GaGe2Mn2Zn (Cmcm) / AM05 (remark: doubtful: it includes the strain energy of another functional's geometry) / enthalpy of mixing ΔH_mix from the I4/mmm end members MnGaGe and MnZnGe: -19.73 meV per atom